DFT (r2SCAN) gives ilmenite-type magnesium metagermanate in R3̄ an electron effective mass of 0.36 electron masses.